Computed values

KPdCrF6 (space group R-3m) by r2SCAN+U → magnetization M 0.00 μB/atom
cubic trisilicon tetranitride by r2SCAN → calculated density 4.03 g/cm^3, energy above the convex hull of competing phases 161 meV/atom, cohesive energy E_c 5.86 eV atom⁻¹ [measured: density = 3.93 g/cm³ (γ, structural data); Si3N4 (α, P31c): cohesive energy = 3993.2 kJ/mol, or 5.9124 eV per atom]
BaAg4Sn2Sb2 (space group I4/mmm) by r2SCAN+rVV10 → volume 24.6 A^3/atom
Ca3AsCl3 (space group Pm-3m) by HSE06 → theoretical energy band gap 2.73 eV
Eu2TeCl2 (space group P-3m1) by r2SCAN+rVV10 → magnetization M 2.80 μB/atom
TlCaI3 (space group Cmcm) by r2SCAN with spin-orbit coupling → r2SCAN spin splitting at the valence band maximum 0.000 meV, Rashba spin-orbit coupling strength at the top of the valence band in r2SCAN 0.00 eV Å, r²SCAN spin-splitting energy ΔE at the CBM 0.000 meV, Rashba coupling strength α_R at the bottom of the conduction band in r2SCAN 0.00 eV Å, valence-band-edge valley splitting calculated with r²SCAN 0.000 meV
YbBiO4 (space group I41/a) by HSE06 → theoretical energy band gap 2.47 eV
LiTi2O4 (space group Imm2) by r2SCAN → E_form -3.06 eV atom⁻¹
HSi2O3Cl (space group R3) by r2SCAN+rVV10 → magnetization M 0.00 μB/atom
Cs2AgI7 (space group I4/mmm) by PBEsol → theoretical smallest direct gap 0.20 eV
KGdCuI5 (space group C2/c) by r2SCAN → volume 41.8 A^3/atom
CrAlSi (space group P3_212), nonmagnetic calculation by r2SCAN → calculated density 4.72 g/cm^3, cohesive energy E_c 4.05 eV atom⁻¹, density of states at the Fermi level 0.78 per eV per atom
Cs2NaLi2I5 (space group C2/m) by HSE06 → theoretical smallest direct gap 4.99 eV
ScHSe (space group P6_3/mmc) by PBE → E_form -1.19 eV atom⁻¹
KCoCl3 (space group P4/mmm) by r2SCAN+rVV10 → magnetization M 0.00 μB/atom
Cs4BaU3O12 (space group I-4m2) by r2SCAN → volume 20.6 A^3/atom
BaPdSbF (space group P4/nmm) by r2SCAN → volume 23.6 A^3/atom
RbAg3S2 (space group P-3m1) by r2SCAN → E_form -0.50 eV atom⁻¹
CuPdS4 (space group P2/m) by r2SCAN+rVV10 → magnetization M 0.00 μB/atom
Cu3BrCl2 (space group Imm2) by r2SCAN+rVV10 → theoretical energy band gap 0.94 eV
Ba2CuIrO6 (space group I4/m) by r2SCAN → E_form -1.79 eV atom⁻¹
MnW2O7 (space group R-3) by r2SCAN → calculated density 4.49 g/cm^3, cohesive energy E_c 6.11 eV atom⁻¹
KPrTe2 (space group R-3m) by r2SCAN (remark: 4f levels left out) → theoretical energy band gap 1.60 eV
Cs2TlBiBr6 (space group Fm-3m) by HSE06 → theoretical smallest direct gap 2.12 eV